Simulation summary

| Compound | Case | Theory | Remark | F 1s binding energy (referenced to the vacuum level of the adsorbate-free surface, calibrated to one measured line) [eV] |
|---|---|---|---|---|
| fluorinated m-HfO2(-111) at a coverage of 18.3 F atoms nm⁻² | surface F atom (bonded to 2 Hf; 0.3 Å below the adsorbate-free surface's top heavy atom; one of 2 alike) beside intact adsorbed Hf(NEtMe)4, adsorbate coverage of 0.76 per nm² | PBEsol ΔSCF on r2SCAN+rVV10 geometries | its lab check passed, but had no case like this; the surface is metastable, as it has a lower form; a bond of the surface opens | 692.15 |